{"compound": "RnF₃", "space_group": "#14", "method": "PET-MAD-S 1.6+D3(BJ) (machine-learned potential)", "ΔEf [eV/atom]": -0.8}
{"compound": "FeRuP₄", "space_group": "#10", "method": "DFT-LDA", "remark": "doubtful: the gap is so narrow that the bands may be inverted", "hole eff. mass (directional harmonic avg.) [m_0]": 0.561}
{"compound": "Ba3Co", "space_group": "Cmmm", "method": "GGA-PBEsol", "ΔEf [eV/atom]": 0.3}
{"compound": "Mn14CrCo", "space_group": "P4/mmm", "method": "MEAM (force field)", "Hill shear modulus [GPa]": 41.94, "modulus of elasticity (Hill average) [GPa]": 114.5, "elastic stiffness c11 [GPa]": 212.6, "elastic stiffness c12 [GPa]": 87.28, "elastic stiffness c13 [GPa]": 124.9, "elastic stiffness c33 [GPa]": 175.3}
{"compound": "MoLi₂NaO₄", "space_group": "#112", "method": "GGA-PBEsol", "maximum local spin moment [μ_B]": 0.660, "median optical transition energy [eV]": 6.253, "energy per atom referenced to the I4̄2m atomic arrangement [meV per atom]": 20.88}
{"compound": "CoIr3", "space_group": "Pm-3m", "system": "-1.2% biaxial strain in the (001) plane", "method": "PBEsol+SOC", "density of states within about 0.2 eV of the Fermi energy [states/eV per atom]": 1.350, "⟨vF⟩ [10⁵ m/s]": 3.780}
{"compound": "Ag₂CaSrO₄", "space_group": "#15", "method": "SevenNet-0+D3(BJ) (machine-learned potential)", "ΔEf [eV/atom]": -1.6}
{"compound": "MoVSiC₃", "space_group": "#156", "method": "mBEEF", "mean atomic volume [Å³/atom]": 11}
{"compound": "Al₅Cu₂Ag₂Ir", "space_group": "#8", "method": "GGA-PBEsol", "mean atomic volume [Å³/atom]": 15}
{"compound": "ZrSiTe", "system": "2D slab, uniaxial strain of +2% parallel to the shortest primitive vector", "method": "GGA-PBEsol", "WF [eV]": 4.8}
{"compound": "Sn₂CuPd₂Ni₃", "space_group": "#6", "method": "HSEsol", "density of states within about 0.2 eV of the Fermi energy [states/eV per atom]": 0.370}
{"compound": "Ni₄Ru₅Nb₃", "space_group": "#47", "method": "AM05", "density of states within about 0.4 eV of the Fermi energy [states/eV per atom]": 0.865}